## CaMo2O9P2 (space group Pnma)
r2SCAN+U results
per-atom electron population of the occupied Mo(4d) states: 4.0
normalized first moment of the occupied Mo 4d projected density of states about the VBM: -2.98 eV
per-atom electron population of the occupied P(3p) states: 1.0
normalized first moment of the occupied P 3p projected density of states about the VBM: -7.14 eV
per-atom electron population of the occupied O(2p) states: 5.1
normalized first moment of the occupied O 2p projected density of states about the VBM: -4.77 eV

## HfZrRh4Zn2 (space group P4/mmm)
DFT-r2SCAN results
per-atom electron population of the occupied Hf(5d) states: 3.0
barycentre of the filled part of the Hf 5d band referenced to the Fermi energy: -3.40 eV
per-atom electron population of the occupied Zr(4d) states: 3.0
barycentre of the filled part of the Zr 4d band referenced to the Fermi energy: -3.30 eV
per-atom electron population of the occupied Rh(4d) states: 8.5
barycentre of the filled part of the Rh 4d band referenced to the Fermi energy: -3.06 eV

## Y2FeNi intermetallic (space group Amm2)
DFT-r2SCAN results
per-atom electron population of the occupied Y(4d) states: 2.1
barycentre of the filled part of the Y 4d band referenced to the Fermi energy: -1.75 eV
per-atom electron population of the occupied Fe(3d) states: 6.7
barycentre of the filled part of the Fe 3d band referenced to the Fermi energy: -2.71 eV
per-atom electron population of the occupied Ni(3d) states: 8.8
barycentre of the filled part of the Ni 3d band referenced to the Fermi energy: -2.14 eV

## cesium strontium manganese chloride (CsSrMn2Cl8) (space group P-3)
r2SCAN+U+rVV10 results
per-atom electron population of the occupied Cs(5p) states: 6.0
barycentre of the filled part of the Cs 5p band referenced to the Fermi energy: -6.45 eV
per-atom electron population of the occupied Mn(3d) states: 5.1
barycentre of the filled part of the Mn 3d band referenced to the Fermi energy: -2.97 eV
per-atom electron population of the occupied Cl(3p) states: 5.6
barycentre of the filled part of the Cl 3p band referenced to the Fermi energy: -1.95 eV

## Ga-jadeite (GaNaO6Si2)
DFT-r2SCAN results
per-atom electron population of the occupied O(2p) states: 5.1
normalized first moment of the occupied O 2p projected density of states about the VBM: -2.52 eV

## palladium gold antimonide (Pd6AuSb) (space group P-6m2)
DFT-r2SCAN results
per-atom electron population of the occupied Sb(5p) states: 3.0
barycentre of the filled part of the Sb 5p band referenced to the Fermi energy: -4.72 eV

## NaInGaI3 (space group P21/m)
r2SCAN+rVV10 results
per-atom electron population of the occupied In(5s) states: 1.9
normalized first moment of the occupied In 5s projected density of states about the VBM: -3.39 eV
per-atom electron population of the occupied In(5p) states: 1.0
per-atom electron population of the occupied Ga(4s) states: 1.5
normalized first moment of the occupied Ga 4s projected density of states about the VBM: -4.93 eV
per-atom electron population of the occupied Ga(4p) states: 1.5

## ordered Ga0.75Al0.25P (space group P-43m)
DFT-r2SCAN results
per-atom electron population of the occupied Ga(4s) states: 1.0
normalized first moment of the occupied Ga 4s projected density of states about the VBM: -7.07 eV
per-atom electron population of the occupied Ga(4p) states: 1.9
per-atom electron population of the occupied Al(3p) states: 1.7
per-atom electron population of the occupied P(3p) states: 3.8
normalized first moment of the occupied P 3p projected density of states about the VBM: -2.88 eV

## CaAuGaAl2 (space group I4mm)
DFT-r2SCAN results
per-atom electron population of the occupied Al(3p) states: 2.3
barycentre of the filled part of the Al 3p band referenced to the Fermi energy: -3.61 eV

## Sc3Rh2Al9 (space group Immm)
DFT-r2SCAN results
per-atom electron population of the occupied Sc(3d) states: 1.9
barycentre of the filled part of the Sc 3d band referenced to the Fermi energy: -1.90 eV
per-atom electron population of the occupied Rh(4d) states: 8.5
barycentre of the filled part of the Rh 4d band referenced to the Fermi energy: -3.08 eV
per-atom electron population of the occupied Al(3p) states: 2.3
barycentre of the filled part of the Al 3p band referenced to the Fermi energy: -3.46 eV

## La4SbSi2 (space group I-42d)
DFT-r2SCAN results
per-atom electron population of the occupied La(5d) states: 2.1
barycentre of the filled part of the La 5d band referenced to the Fermi energy: -2.08 eV
per-atom electron population of the occupied La(4f) states: 0.1
barycentre of the filled part of the La 4f band referenced to the Fermi energy: -1.47 eV
per-atom electron population of the occupied Si(3p) states: 3.0
barycentre of the filled part of the Si 3p band referenced to the Fermi energy: -1.55 eV

## yttrium nickel copper germanide (Y2Ni4CuGe3) (space group P-4m2)
DFT-r2SCAN results
per-atom electron population of the occupied Ge(4s) states: 1.4
barycentre of the filled part of the Ge 4s band referenced to the Fermi energy: -9.26 eV
per-atom electron population of the occupied Ge(4p) states: 3.2
barycentre of the filled part of the Ge 4p band referenced to the Fermi energy: -3.43 eV